Simulation summary

[r2SCAN] Ru5PdAl6 (Immm): shear modulus of elasticity = 116 GPa, modulus of elasticity in tension = 295 GPa, ν = 0.27, D_calc = 8.02 g/cm^3, bulk modulus = 213 GPa, universal anisotropic index = 0.04
[r2SCAN+rVV10] InSbTe₄ (C2/m): shear modulus of elasticity = 13.9 GPa, modulus of elasticity in tension = 38.0 GPa, ν = 0.36, D_calc = 6.65 g/cm^3, bulk modulus = 43.1 GPa, universal anisotropic index = 2.7